crystal	symmetry	system	theory	remark	result
Ba$_{2}$Ag$_{2}$AsP	P-6m2, #187	-	DFT-PBEsol	-	minimum optical phonon frequency ω$_{min}$ at the Γ point (imaginary modes negative) 68.63 cm^-1
Sn4SSeTe2	R-3m	at 3 GPa	DFT-PBEsol	without LO-TO splitting	highest phonon wavenumber at q = 0 (without LO–TO splitting) 203 cm^-1
PbNb$_{2}$O$_{6}$	C2/m, #12	+3% biaxial strain in the (001) plane	MACE-MPA-0 (machine-learned potential)	-	elastic strain energy 14.70 meV/atom; half-trace of the in-plane stress tensor (compression negative) 5.069 GPa
Ba$_{2}$Ag$_{6}$AlGa$_{3}$	P-6m2, #187	-	DFT-PBEsol	-	minimum optical phonon frequency ω$_{min}$ at the Γ point (imaginary modes negative) 48.95 cm^-1
Sr$_{4}$Mg$_{2}$Sb$_{3}$As	Cm, #8	-	DFT-PBEsol	-	incompressibility 37 GPa
Mg$_{2}$Sb$_{2}$SeS$_{3}$I$_{2}$	Cm, #8	-	DFT (LDA)	-	average electron effective mass 0.31 m_0
Al4TeSe2S	Pm	-	r²SCAN+D3(BJ)	-	mean bond length between the Al site and its 4 nearest neighbours 2.493 Å
LuCo$_{2}$Ge$_{2}$	I4/mmm, #139	+1.5% uniaxial strain along [001]	HISS	-	computed E$_{gap}$ 0.00 eV